[r2SCAN+rVV10 on rescaled r2SCAN geometries] AuAl2 (purple plague) (Fm-3m, no. 225), Cl trapped at a vacancy of Au (remark: not checked against measurements; it has a very soft mode at the vacancy, so its vibrations are rough): log10 of the vacancies per host atom needed to trap half of the Cl (100 °C) = -39.8, log10 of the vacancies per host atom needed to trap half of the Cl (400 °C) = -22.5, log10 of the vacancies per host atom needed to trap half of the Cl (800 °C) = -14.4
[RPBE on rescaled r2SCAN geometries] Mo3Al (Pm-3n, no. 223), Cl trapped at a vacancy of Al (remark: not checked against measurements): log10 of the vacancies per host atom needed to trap half of the Cl (100 °C) = -73.0, log10 of the vacancies per host atom needed to trap half of the Cl (400 °C) = -41.4, log10 of the vacancies per host atom needed to trap half of the Cl (800 °C) = -26.8
[RPBE on rescaled r2SCAN geometries] ZrN (zirconium nitride) (Fm-3m, no. 225), Cl trapped at a vacancy of N (remark: not checked against measurements; the small cell strains the interstitial, raising its energy): log10 of the vacancies per host atom needed to trap half of the Cl (100 °C) = -69.5, log10 of the vacancies per host atom needed to trap half of the Cl (400 °C) = -38.2, log10 of the vacancies per host atom needed to trap half of the Cl (800 °C) = -23.8
[r2SCAN+rVV10 on rescaled r2SCAN geometries] RhAl (rhodium aluminide) (Pm-3m, no. 221), Cl trapped at a vacancy of Al (remark: not checked against measurements; the small cell strains the interstitial, raising its energy): log10 of the vacancies per host atom needed to trap half of the Cl (100 °C) = -61.4, log10 of the vacancies per host atom needed to trap half of the Cl (400 °C) = -34.1, log10 of the vacancies per host atom needed to trap half of the Cl (800 °C) = -21.5
[PBEsol on rescaled r2SCAN geometries] ScAl (Pm-3m, no. 221), Cl trapped at a vacancy of Al (remark: not checked against measurements): log10 of the vacancies per host atom needed to trap half of the Cl (100 °C) = -28.9, log10 of the vacancies per host atom needed to trap half of the Cl (400 °C) = -16.4, log10 of the vacancies per host atom needed to trap half of the Cl (800 °C) = -10.6